Formula & Symmetry & System & Theory & Frequency of the lowest Γ-point optical mode (negative values denote imaginary frequencies) [cm^-1] \\
\hline
BaAg2InSn & I-4m2 & - & PET-MAD-S 1.6 (machine-learned potential) & 33.13 \\
CsBaBr3 & Pnma & - & PET-OMat-S (machine-learned potential) & 17.02 \\
monoclinic CdSr2BaTe4 & P2/m & - & DFT-r2SCAN & -39.58 \\
trigonal Cu2Mg2Eu3P4 & P-3m1 & - & DFT-HSE06 & 54.88 \\
orthorhombic RhNiMg4 & Cmmm & - & DFT-r2SCAN & 135.7 \\
monoclinic Cd2Cu2Ba2S5 & C2/m & +2% uniaxial strain along [001] & DFT-PBEsol & 34.47 \\
trigonal Cu2MgSrSi2 & P-3m1 & - & DFT-HSE06 & 94.81 \\
tetragonal Cu2Ti3 & I4/mmm & - & DFT-HSE06 & 154.8 \\